Calculated properties

[PBE+D3] indium gallium aluminum nitride In2GaAl3N6 (Cm), (001)-plane biaxial strain: -0.75%: calculated band-gap energy = 1.56 eV
[DFT-r2SCAN] Li3SeS2 (P4/mmm), at p = 15 GPa: calculated band-gap energy = 0.00 eV